## 4H-SiC (No. 186), Co in an interstitial position (Co_{i}), 4H polytype, charge 0, spin 1/2, about Cs symmetry, nucleus: Co with 4 C at 1.94 to 2.03 Å and 6 Si at 2.20 to 2.32 Å, part of the defect and with the most spin
DD-PBE0 on HSE06 geometries results
remark: transition-metal guests' couplings missed their lab check; this charge is never the stable one; the orbital term is left out, and may be large
⁵⁹Co isotropic hyperfine parameter a: -110 MHz
axial hyperfine interaction constant b for Co-59 (A∥ = a + 2b): -117 MHz

## c-Si, Co–B defect pair (Co_{i}–B_{Si}), charge 0, spin 1, about C3v symmetry, nucleus: Co with 1 B at 2.17 Å and 9 Si at 2.44 to 2.79 Å, part of the defect and with the most spin
r²SCAN on HSE06 geometries results
remark: transition-metal guests' couplings missed their lab check; the orbital term is left out, and may be large; in a test radical the isotropic part was over 25% off the all-electron value
⁵⁹Co isotropic hyperfine parameter a: -97.8 MHz
axial hyperfine interaction constant b for Co-59 (A∥ = a + 2b): 4.38 MHz

## monoclinic HfO2 (P21/c), Co on Hf's site, charge -2, spin 3/2, about C1 symmetry, nucleus: Co with 6 O at 2.06 to 2.29 Å, part of the defect and with the most spin
r²SCAN on HSE06 geometries results
remark: transition-metal guests' couplings missed their lab check; the orbital term is left out, and may be large; in a test radical the isotropic part was over 25% off the all-electron value
⁵⁹Co isotropic hyperfine parameter a: -155 MHz
axial hyperfine interaction constant b for Co-59 (A∥ = a + 2b): 15.1 MHz

## zincite (ZnO), Co substituting for Zn (Co_{Zn}), charge 0, spin 3/2, about C3v symmetry, nucleus: Co with 4 O at 1.97 to 1.99 Å, part of the defect and with the most spin
HSE results
remark: transition-metal guests' couplings missed their lab check; the orbital term is left out, and may be large
⁵⁹Co isotropic hyperfine parameter a: -146 MHz
axial hyperfine interaction constant b for Co-59 (A∥ = a + 2b): -3.30 MHz

## monoclinic Ga2O3, Co substituting for Ga (Co_{Ga}), charge -1, spin 3/2, on the Ga site with 6 O at a mean 2.00 Å, about Cs symmetry, nucleus: Co with 6 O at 2.00 to 2.18 Å, part of the defect and with the most spin
PBEsol on HSE06 geometries results
remark: transition-metal guests' couplings missed their lab check; the orbital term is left out, and may be large
⁵⁹Co isotropic hyperfine parameter a: -146 MHz
axial hyperfine interaction constant b for Co-59 (A∥ = a + 2b): -28.5 MHz